Compound & Case & Method & Remark & Initial-state Zn 1s binding-energy shift (relative to its element's mean in the defect-free film) [eV] & Initial-state Zn 1s binding-energy shift (relative to the same atom without the defect) [eV] \\
\hline
InGaZnO4 (amorphous, quench rate = 3 K/ps) & Zn atom (bonded to 4 O; to 5 O without the defect; 2.49 Å from the defect) at an O vacancy holding two H (charge +2; as one H on metal and a hydroxyl; the missing O was bonded to 1 In, 1 Ga and 2 Zn; nearest metals Ga at 1.9 Å, Zn at 2.1 Å, Zn at 2.5 Å, In at 2.6 Å and Ga at 3.5 Å) & r2SCAN & not checked against measurements; a learned potential made the glass; includes a lasting rearrangement of the glass; without the cell's charged background, about 0.2 eV higher per unit of positive charge; with the core hole its sign may differ & 0.26 & 0.41 \\